crystal  system  theory  remark  result
hydroxylated α-cristobalite SiO2(101) (single silanols, 4.9 OH/nm²)  loss peak (mostly the C-H stretch of CH bonded to two C and Ru) in the infrared difference spectrum (after less before, reacting groups only, field normal to the surface, 20 cm-1 line width) of the step O-Ru(C5H5)(CO)2* + H2O → O-Ru(OH)(CO)2* + CpH (earlier: RuCpEt(CO)2 binds at O-H and loses Et as C2H6), 1.6 nm² surface cell  r2SCAN+rVV10  such values missed their lab check in r2SCAN+rVV10; the product may have lower forms  wave number (harmonic) 3244 cm-1
2H-WSe2  chlorine-vacancy pair (Cl_{Se}–V_{Se}), 2H polytype, at the measured lattice, charge +1, C3v symmetry, local vibrational mode: the only one  DFT-r2SCAN  may lie within the host's longitudinal optical band  wave number within the harmonic approximation 323 cm-1; harmonic wavenumber with ³⁷Cl in place of ³⁵Cl at the defect's Cl 319 cm-1
GaAs  beryllium-silicon pair (Be_{Ga}–Si_{Ga}), charge 0, Cs symmetry, local vibrational mode: the highest of 6  HSE06 at r2SCAN's lattice  -  harmonic vibrational frequency (64-site supercell, single k-point) 490 cm-1
InGaZnO4 (amorphous, surface OH: 6.9 nm⁻²)  band of the bend of OH bonded to Ga and Mo (the higher in wavenumber of 2 such; one mode per cell) at the reacting site after the step O-H* + MoO2Cl2 → O-MoO2Cl* + HCl, 1.2 nm² surface cell  rev-vdW-DF2  such values missed their lab check in r2SCAN+rVV10; one small patch, and a learned potential made the glass; the product may have lower forms  wave number (harmonic) 871 cm-1
adsorbate-free Ru(0001)  band of the antisymmetric deformation of CH3 bonded to C (the higher in wavenumber of 2 such; 3 modes per cell) at the reacting site after the step AlMe2(OiPr) → AlMe(OiPr)* + Me*, 1.0 nm² surface cell  DFT-PBEsol  such values missed their lab check in r2SCAN+rVV10; the product may have lower forms  harmonic freq. (intensity-weighted avg.) 1397 cm-1
MgO  boron-gallium pair (B_{Mg}–Ga_{Mg}), charge 0, Cs symmetry, local vibrational mode: the 3rd highest of 3, mainly a stretch of Ga-B  RPBE at r2SCAN's lattice  its lab check passed, but had no case like this; may lie within the host's longitudinal optical band  wave number within the harmonic approximation 705 cm-1
clean TiN(100)  band of the antisymmetric Hf-Cl stretch of Cl bonded to Hf and Ti (one mode per cell) at the reacting site after the step HfCl4 → HfCl3* + Cl*, 1.2 nm² surface cell  rev-vdW-DF2  such values missed their lab check in r2SCAN+rVV10; the product may have lower forms  wave number (harmonic) 345 cm-1
OH/H-terminated AlN(10-10) (one OH on each surface Al, one H on each surface N)  band of the O-H stretch of weakly hydrogen-bonded OH bonded to Al (3 modes per cell) at the reacting site before the step O-H* + Hf(NMe2)4 → O-Hf(NMe2)3* + HNMe2, 0.9 nm² surface cell  rev-vdW-DF2  -  harmonic freq. (intensity-weighted avg.) 3617 cm-1
C-type Sc2O3  vacancy-hydrogen pair (V_{O}–H_{i}), charge -1, C1 symmetry, local vibrational mode: the highest of 3  DFT-r2SCAN  -  wave number within the harmonic approximation 1517 cm-1; harmonic vibrational frequency (80-site supercell, single k-point) 1559 cm-1; harmonic frequency with the defect's H replaced by D 1080 cm-1
clean Si(001)-2×1  band of the wag of GeH2 bonded to two Ge (one mode per cell) at the reacting site after the step Ge2H6(g) → Ge2H5* + H* (at neighbouring atoms of two dimers in one row (bare Si and bare Ge)), 2.4 nm² cell  rev-vdW-DF2  the product may have lower forms  wave number (harmonic) 566 cm-1
bare Mo(110)  band of the in-plane vibration of H bonded to three Mo (mixed with the up-and-down vibration of H bonded to three Mo; 2 modes per cell) at the reacting site after the step Me* → CH2* + H* (earlier: Me is adsorbed alone), 1.1 nm² cell  r2SCAN+rVV10  such values missed their lab check in r2SCAN+rVV10; the product may have lower forms  harmonic freq. (intensity-weighted avg.) 807 cm-1; ω_harm (D in place of H) 572 cm-1
InP  selenium-hydrogen pair (Se_{P}–H_{i}), charge 0, C3v symmetry, further mode above the host's phonon bands: the 3rd highest of 3, largest on a P with 4 In and 1 H as neighbours  DFT-r2SCAN  -  wave number within the harmonic approximation 352 cm-1